## Ba4CaTa3O12 (Im-3m)
r2SCAN results
heat of formation: -3.25 eV atom⁻¹